compound, space group, system, theory, isomer shift at Ir nuclei with respect to a metallic Ir absorber [mm/s]
SrIrGa2, Pmmn, 193Ir Mössbauer spectrum, r2SCAN, 0.41
CeIrAl4Si2, P4/mmm, 193Ir Mössbauer spectrum, r2SCAN, 1.01
TiNiIrAl, #216, 193Ir Mössbauer resonance, r2SCAN, 1.39
Ni3Rh3Ir2, #12, 193Ir Mössbauer resonance, r2SCAN, 0.80
Ca2IrPtSn4, #38, 193Ir Mössbauer resonance, r2SCAN, -0.38
MgIr2Al2, #127, 193Ir Mössbauer resonance, r2SCAN, 0.26
Ag2HgIrF8, #10, 193Ir Mössbauer resonance, r2SCAN, -1.76
LaTa2Ir2, #139, 193Ir Mössbauer resonance, r2SCAN, 2.67
CoIrZnGe, #216, 193Ir Mössbauer resonance, r2SCAN, -0.40
Zr3NiIrPtAl3, P-6, 193Ir Mössbauer spectrum, r2SCAN, 1.99
Sc4Ni3Ir, #47, 193Ir Mössbauer resonance, r2SCAN, 1.84
Hf6IrSb2, #189, 193Ir Mössbauer resonance, r2SCAN, 2.52